| formula | system | method | remark | result |
|---|---|---|---|---|
| InGaZnO₄ (amorphous, quench rate = 3 K/ps) | O atom (neighbours Ga at 1.81 Å (which has 4 O), Ga at 1.84 Å (4 O), Zn at 1.92 Å (4 O)), defect-free, melt-quenched sample 4, broadened by 1 eV, energy scale aligned to the experimental peak of ZnO | r²SCAN with half a core hole | such values missed their lab check; a learned potential made the glass | oxygen K-edge XAS onset (0.25 Mb cross-section threshold) 533.01 eV; normalized first moment of the O K-edge XAS spectrum over 528–548 eV 539.40 eV; energy position of peak 1 of 3 in the O K-edge X-ray absorption near-edge structure 536.6 eV; position of the 2nd of 3 oxygen K-edge absorption peaks 539.5 eV; energy of the 3rd of 3 peaks in the O K-edge XAS spectrum 542.7 eV |
| amorphous Ga₂O₃ | O atom (neighbours Ga at 1.85 Å (which has 4 O), Ga at 1.85 Å (4 O), Ga at 2.02 Å (5 O)), defect-free, melt-quenched sample 2, broadened by 1 eV, energy scale aligned to the experimental peak of ZnO | r²SCAN with a full core hole | such values missed their lab check; a learned potential made the glass | oxygen K-edge XAS onset (0.25 Mb cross-section threshold) 532.74 eV; normalized first moment of the O K-edge XAS spectrum over 528–548 eV 538.88 eV; energy position of peak 1 of 2 in the O K-edge X-ray absorption near-edge structure 534.2 eV; position of the 2nd of 2 oxygen K-edge absorption peaks 541.8 eV |
| amorphous 10:1:1 indium-gallium-zinc oxide | O atom (neighbours In at 2.08 Å (which has 6 O), In at 2.18 Å (6 O), In at 2.26 Å (6 O), In at 2.63 Å (5 O); 2.6 Å from the defect) at an O vacancy (charge 0; the missing O was bonded to 2 In and 1 Zn; nearest metals In at 1.7 Å, In at 1.9 Å, Zn at 2.1 Å, In at 3.4 Å and In at 3.5 Å), 1 eV broadening, energies calibrated against the measured ZnO peak | LAK with a full core hole on r²SCAN geometries | such values missed their lab check; a learned potential made the glass; it may ionize in a larger cell | oxygen K-edge XAS onset (0.25 Mb cross-section threshold) 531.26 eV; normalized first moment of the O K-edge XAS spectrum over 528–548 eV 538.19 eV; energy position of peak 1 of 4 in the O K-edge X-ray absorption near-edge structure 533.4 eV; position of the 2nd of 4 oxygen K-edge absorption peaks 536.4 eV; energy of the 3rd of 4 peaks in the O K-edge XAS spectrum 538.8 eV; photon energy of the 4th of 4 absorption maxima at the oxygen K edge 547.2 eV |
| amorphous 1:1:4 indium-gallium-zinc oxide | O atom (neighbours Zn at 1.89 Å (which has 3 O), Zn at 2.05 Å (5 O), Zn at 2.06 Å (4 O), Zn at 2.15 Å (4 O); 2.86 Å from the defect) at an O vacancy (charge 0; the missing O was bonded to 4 Zn; nearest metals Zn at 1.7 Å, Zn at 1.8 Å, Zn at 2.0 Å, Zn at 2.1 Å and Zn at 2.8 Å), 1 eV broadening, energies calibrated against the measured ZnO peak | r²SCAN with a full core hole | such values missed their lab check; a learned potential made the glass | oxygen K-edge XAS onset (0.25 Mb cross-section threshold) 531.39 eV; normalized first moment of the O K-edge XAS spectrum over 528–548 eV 538.42 eV; energy position of peak 1 of 4 in the O K-edge X-ray absorption near-edge structure 533.2 eV; position of the 2nd of 4 oxygen K-edge absorption peaks 536.3 eV; energy of the 3rd of 4 peaks in the O K-edge XAS spectrum 538.4 eV; photon energy of the 4th of 4 absorption maxima at the oxygen K edge 544.8 eV |